the reaction SiCl3OH* → SiCl2OH* + Cl* on Si-terminated Mo3Si(110) was studied in rev-vdW-DF2 (remark: not checked against measurements), where its ΔE_rxn (species adsorbed separately) equals -0.93 eV.

Within RPBE//r2SCAN+rVV10, the etch step (*Si)3Si• + XeF2(g) → (*Si)3SiF + XeF(g) (the dangling bond taking F from XeF2) on slab of Si(111) whose top-layer atoms are each capped with one H (1.15 nm² cell) (remark: not checked against measurements; other bonds change too) is found to have an energy of reaction from infinitely separated reactants to surface-bound products prior to desorption of -5.18 eV.

Within RPBE//rev-vdW-DF2, the elementary step RuO3* → RuO2* + O* on I-covered Ru(0001) with 5.9 preadsorbed I atoms per nm² (1.02 nm² cell) (remark: this method puts whole depositions too far uphill) is found to have a ΔE_rxn (species adsorbed separately) of -0.94 eV.

Within HSE06-D3(BJ)//r2SCAN+rVV10, the reaction Al (adatom) + Si (top layer) → Al (top layer) + Si (adatom) (an adatom's exchange into the top layer) on clean Si(001)-(2×1) surface, εxx = εyy = −3.0% (2.22 nm² cell) (remark: not checked against measurements) is found to have a reaction energy, E(products) − E(reactants) of 0.39 eV.

Within r2SCAN+rVV10//rev-vdW-DF2, CH3CH(CH)NC(CH3)NCH(CH3)CH3(a) → CH3CH(CH)NC(CH3)NCH(CH2)CH3(a) + H(a) on the Co(0001) facet (remark: not checked against measurements; its magnetic state may differ from rev-vdW-DF2's) is found to have a ΔE_rxn (species adsorbed separately) of -0.07 eV.

the reaction Ti(CH3CH(CH3)O)(CH3C(CH3)O)* → Ti(CH3CH(CH3)O)* + CH3C(CH3)O* on Al-terminated γ-TiAl(110) was studied in r2SCAN+rVV10//rev-vdW-DF2 (remark: this method puts whole depositions too far uphill; the energy of spin polarization is rev-vdW-DF2's; the slab's lower magnetic state isn't used), where its ΔE_rxn (species adsorbed separately) equals 0.84 eV.

the elementary step SiC* → C* + Si* on RhAl(110) (Al/Rh-terminated) was studied in optB88-vdW//rev-vdW-DF2 (remark: not checked against measurements), where its ΔE_rxn (species adsorbed separately) equals 0.36 eV.

Within HSE06-D3(BJ)//r2SCAN+rVV10 with a CCSD(T) cluster correction, the etch step (*Ge)2(*SiH)GeH + Br(g) → (*Ge)2(*SiH)Ge• + HBr(g) (Br• taking H) on (2×1) Si0.5Ge0.5(100) with one hydrogen atom chemisorbed on each atom of the surface dimers (1.22 nm² cell) (remark: not checked against measurements; one random arrangement of the alloy; without the halogen atom's spin-orbit coupling) is found to have a ΣE(isolated products) − ΣE(isolated reactants) of -0.69 eV and an energy of reaction from infinitely separated reactants to surface-bound products prior to desorption of -0.88 eV.

Within r2SCAN+rVV10, the reaction SiHSiH3(g) + H* → SiH2(SiH3)* (insertion in a surface bond) at a surface Ge atom on H-covered Ge(001)-2×1 (2.56 nm² cell) (remark: not checked against measurements; a structure isn't fully relaxed) is found to have an energy change on going from the separated reactants to the product of -3.14 eV.

Within r2SCAN+rVV10//rev-vdW-DF2, CH3N(CH2)CHCHNCH3* dissociation to CH3N(CH)CHCHNCH3* + H* on the CoSi(100) surface exposing both Co and Si (remark: not checked against measurements; the slab's lower magnetic state isn't used) is found to have a ΔE_rxn (species adsorbed separately) of 0.22 eV.

the reaction Mo(CH3NCH2)* → Mo* + CH3NCH2* on Si-terminated hexagonal MoSi2(10-11) was studied in optB88-vdW//rev-vdW-DF2 (remark: this method puts whole depositions too far uphill), where its ΔE_rxn (species adsorbed separately) equals 0.06 eV.

The reaction Si-C + NH3 → Si-NH2 + H-C of one molecule with one Si-C bond in H-containing amorphous SiBCN (8 at.% H, simulated as Si28B24N54C8H10) (at one 1.88 Å bond picked as typical, with the attacked Si bonded to 3 N and 1 C, and the leaving C to 1 B and 3 Si at angles of 77°, 99° and 115° to the bond) was studied in r2SCAN on r2SCAN+rVV10 geometries (remark: the same calculation in r2SCAN+rVV10 missed its lab check on reaction energies; the glass is a bond-switching model; this glass's gap and easiest reactions may be those of defects; counted from a lower form of the glass), where its ΔE_rxn (vs. free molecule + empty glass, negative = favourable) equals 0.23 eV.

The reaction PH2* → PH* + H* (decomposition of an adsorbed fragment; the group's H moves to a surface Si atom that is two bonds from its site) at two neighbouring top atoms (Si-PH2 and bare Si) on otherwise H-terminated 4H-SiC(0001) (0.98 nm² cell) was studied in ωB97M-V//r2SCAN+rVV10 (remark: not checked against measurements), where its reaction energy, E(products) − E(reactants) equals -0.43 eV.

Within r2SCAN+rVV10//rev-vdW-DF2, SiOH(a) → OH(a) + Si(a) on the Mo(111) facet (remark: not checked against measurements) is found to have a ΔE_rxn (species adsorbed separately) of -0.56 eV.

Within RPBE//rev-vdW-DF2, SiHN(CH3)2* → SiN(CH3)2* + H* on the Si-terminated C54-TiSi2(111) surface (remark: not checked against measurements) is found to have a ΔE_rxn (species adsorbed separately) of 0.33 eV.

The reaction O-H* + HfCp(OMe)3 → O-Hf(C5H5)(OMe)2* + MeOH (HfCp(OMe)3 = (cyclopentadienyl)trimethoxohafnium) on amorphous HfO2 with 6.7 OH per 100 Å² of surface (1.19 nm² cell) was studied in optB88-vdW//r2SCAN+rVV10 (remark: not checked against measurements; includes a surface proton's move; one patch of a glass that a learned potential made), where its ΔE, separated reactants → adsorbed products equals -1.89 eV, its ΔEr for non-interacting reactants going to non-interacting products equals -1.35 eV and its desorption energy of the gaseous by-product equals 0.54 eV.